Simulation summary

low-density a-InGaZnO4 (ρ = 4.75 g/cm³), In atom (bonded to 5 O; 2.86 Å from the defect) at an O vacancy (charge +2; the missing O was bonded to 1 In, 1 Ga and 2 Zn; nearest metals Zn at 2.0 Å, Ga at 2.1 Å, Zn at 2.1 Å, In at 2.9 Å and Zn at 3.1 Å) / LAK on r²SCAN geometries (remark: such values missed their lab check, which had only other elements; a learned potential made the glass) / quadrupole coupling C_Q of ¹¹⁵In -300 MHz